Calculated properties

crystal  space group  system  experiment  method  remark  result
intermetallic LaScOs  P4/nmm, no. 129  -  -  PET-MAD-S 1.6 (machine-learned potential)  doubtful: it relaxed to a cell whose proportions differ from the given one's by over 8%  enthalpy of formation -0.22 eV atom⁻¹
bismuth niobium oxide (BiNbO4)  I41/a, no. 88  -  -  r2SCAN+D3(BJ)-ATM  -  enthalpy of formation -2.30 eV atom⁻¹
tin lead sulfide (SnPbS2)  P-3m1, no. 164  -  -  HISS+SOC  -  electronic DOS in a window of about ±0.4 eV centered on the Fermi energy 0.058 states/eV per atom
intermetallic ZrNiZnAl  P-3m1, no. 164  -  -  DFT-PBEsol  -  enthalpy of formation -0.47 eV atom⁻¹
zinc aluminum tin nitride (ZnAl2SnN4)  I-4, no. 82  -  -  DFT-HSE06  -  calculated bandgap 3.03 eV
ordered Hf0.5Ti0.5As0.5P0.5  P-6m2, no. 187  -  -  rVV10  doubtful: it includes the strain energy of another functional's geometry  enthalpy of formation -1.05 eV atom⁻¹
RbCdAsF6  P312  -  -  DFT-PBEsol  doubtful: the cell is unstable against strain in DFT  elastic tensor component C11 -0.04 GPa; elastic tensor component C12 91.07 GPa; elastic tensor component C13 17.45 GPa; elastic tensor component C33 23.88 GPa; elastic tensor component C44 10.63 GPa
ordered KGa0.5In0.5O2  P2/m, no. 10  -  -  GW (G₀W₀@HSE06)  -  calculated bandgap 4.75 eV
intermetallic PdPtAuCu2  Cm, no. 8  under an applied pressure of 5 GPa  -  EAM (force field)  -  volume per atom 13.5 Å³ per atom
MnSiO3  R-3, no. 148  (0001)-plane biaxial strain: +1.6%  -  rigid-ion Morse (force field)  without LO-TO splitting  highest phonon wavenumber at q = 0 (without LO–TO splitting) 889 1/cm
intermetallic TaAl  P213, no. 198  fixed TaSn cell  -  DFT-PBEsol  -  electronic DOS in a window of about ±0.2 eV centered on the Fermi energy 0.924 states/eV per atom
intermetallic VW2  C2/m, no. 12  -  -  SevenNet-0 (machine-learned potential)  -  lowest zone-center optical phonon frequency (negative if imaginary) 83.35 1/cm
PbZnHg2S4  I-42m  -  -  TASK  -  hole eff. mass (directional harmonic avg.) 0.764 m_e
intermetallic MnNi  P-6m2, no. 187  -  MnNi (L1_0, P4/mmm): band gap 0 eV (a metal, no gap)  DFT-r2SCAN  not the ground state; doubtful  calculated bandgap 0.00 eV
barium gallium oxide (BaGa2O4)  C2, no. 5  -  -  SevenNet-0 (machine-learned potential)  -  bulk modulus K 66 GPa
Ca2LaInN  P4/mmm  -  -  DFT (LDA)  -  electronic DOS in a window of about ±0.2 eV centered on the Fermi energy 0.960 states/eV per atom
ruthenium oxide (RuO4)  C2/c, no. 15  under an applied pressure of 3 GPa  -  DFT (LDA)  -  calculated bandgap 2.12 eV
InSiS3  C2/m, no. 12  -  -  r2SCAN+D3(BJ)  -  conduction-band effective mass 0.56 m_e
ordered Ba0.5Sr0.5CaOS  P3m1, no. 156  fixed BaSrCd2O2S2 cell  -  HSE06+BSE  -  lowest direct exciton binding energy 0.796 eV; spectral position of the lowest-energy bright exciton 4.106 eV; refractive index at 589 nm including excitonic effects 2.147
lanthanum manganese cobalt germanide (La2MnCo3Ge4)  C222, no. 21  -  -  PBEsol+DMFT  -  calculated bandgap 0.00 eV
LaAgTe2  P-421m  on the lattice of TbAgTe2  -  r2SCANh  -  calculated bandgap 1.52 eV
BiSbIn2O6  Pmn21, no. 31  -  -  DFT-HSE06  -  calculated bandgap 3.16 eV
TaPO5  P4/nmm, no. 129  -  -  r2SCAN+D3(BJ)  without LO-TO splitting  highest phonon wavenumber at q = 0 (without LO–TO splitting) 1191 1/cm
intermetallic Ba3Y  P-6m2, no. 187  -  -  DFT-PBEsol  without LO-TO splitting  highest phonon wavenumber at q = 0 (without LO–TO splitting) 111 1/cm
NaGeH3  P21/m, no. 11  -  -  PBEsol+D3(BJ)  doubtful: it includes the strain energy of another functional's geometry  enthalpy of formation -0.06 eV atom⁻¹
gallium vanadium oxide (GaVO4)  Cmcm, no. 63  -  -  PET-OMAD-S (machine-learned potential)  -  volume per atom 11.5 Å³ per atom
YAgPb2S4  P2/m  -  -  DFT (LDA)  -  Hill shear modulus 29.75 GPa; Hill-averaged Young's modulus 78.99 GPa; Voigt-Reuss-Hill Poisson ratio ν_VRH 0.328; vL (polycrystal) 4.093 km/s; polycrystalline transverse sound velocity 2.073 km/s
Ta4NiCo  I422  -  -  DFT-HSE06  without LO-TO splitting  highest phonon wavenumber at q = 0 (without LO–TO splitting) 339 1/cm
NaBrF2  P63/mmc, no. 194  -  -  DFT-r2SCAN  without LO-TO splitting  highest phonon wavenumber at q = 0 (without LO–TO splitting) 519 1/cm
ordered Sn0.875Ge0.125  I-42m, no. 121  -  -  DFT-PBEsol  -  enthalpy of formation 0.01 eV atom⁻¹
potassium cadmium gallium selenide (KCd2GaSe4)  I-4, no. 82  -  -  DFT-r2SCAN  without LO-TO splitting  highest phonon wavenumber at q = 0 (without LO–TO splitting) 225 1/cm
intermetallic Ta10PdPt  C2/m, no. 12  -  -  DFT-PBEsol  -  enthalpy of formation -0.17 eV atom⁻¹